First-principles data

PBE+rVV10L gives LuCuSn (#186) a density of states within about 0.2 eV of the Fermi level of 0.154 states/eV per atom.
MS2 gives gallium(II) sulfide (GaS) (#194) (B4-type starting model) a density of states within about 0.2 eV of the Fermi level of 0.346 states/eV per atom and a mean Fermi velocity of 6.797 10⁵ m/s.